DFT results

DFT-PBEsol predicts that Mn₂GeSe₄ in Cmmm (remark: not the ground state) has an energy of formation of -0.3 eV per atom.